First-principles data

Within GGA-PBEsol, tetragonal KCsS (P42/mmc) is found to have a Debye temperature (elastic) of 137.1 K.
Within rVV10, monoclinic TaRbSCl4 (C2) is found to have a Debye temperature (elastic) of 160.7 K.
Within GGA-PBEsol, tetragonal Pd2YCa (P4/mmm) is found to have a Debye temperature (elastic) of 257.7 K.
Within GGA-PBEsol, LaPtAs (P-6m2) is found to have a Debye temperature (elastic) of 244.6 K.